DFT results

| compound | space group | system | method | remark | result |
|---|---|---|---|---|---|
| CaZnPH(11-20) slab | P63mc | 4.0 Å film | DFT-PBEsol | - | ionization potential 4.56 eV |
| K2MnF6 (potassium manganese fluoride) | Fm-3m | - | GW (G0W0@HSE06) | - | theoretical maximum gap around the Fermi energy 8.380 eV; theoretical energy separation between the highest filled and lowest empty states 8.380 eV |
| PbVO3Cl | Pnma | neutral vacancy on the oxygen sublattice (v(O)) (2-fold site), 48-atom cell, from the pure elements | DFT-r2SCAN | - | formation energy 2.82 eV |
| Ca-Y-Pt compound Ca2YPt9 | C2/m | calcium-site hafnium (HfCa), 1 in 6 | optB88-vdW | - | electronic density of states near the Fermi level (within about 0.4 eV) 0.646 states/eV per atom |
| ordered Mg0.875Zn0.125 | P-6m2 | - | HISS | doubtful | electronic density of states near the Fermi level (within about 0.4 eV) 0.268 states/eV per atom |
| fergusonite LuTaO4 | C2/c | oxygen-site phosphorus (PO) (4-fold site), 6.25% P | DFT-r2SCAN | - | cell parameter a 7.118 Å; cell length b 11.02 Å; c 5.118 Å; mean dopant–nearest-neighbour distance 2.421 Å; change in average atomic volume 6.729 % |
| CaIrO3 (calcium iridium oxide) | R-3 | (0001) surface, 9.7 Å film | DFT-PBEsol | - | ionization potential 4.90 eV |
| tetragonal BaMoO4(001) slab | - | 9.5 Å film | DFT-r2SCAN | - | E_surf 0.44 J/m^2 |
| Li2MgCoF6 (lithium magnesium cobalt fluoride) | R3 | - | DFT-PBEsol | - | theoretical energy gap 0.50 eV |
| Rh-Pt compound Rh3Pt | P63/mmc | (0001) surface, 8.8 Å film | WC | - | electronic density of states near the Fermi level (within about 0.2 eV) 2.085 states/eV per atom |
| Y6AsN2S2 | C2/m | yttrium-site scandium (ScY) (site 1 of 2), 1 in 24 | r2SCAN+D3(BJ)-ATM | doubtful: it includes the strain energy of another functional's geometry | substitution energy E_sub 0.30 eV |
| Sc-Hf-Pd compound Sc4HfPd5 | P4/mmm | - | DFT-HSE06 | - | theoretical energy gap 0.00 eV |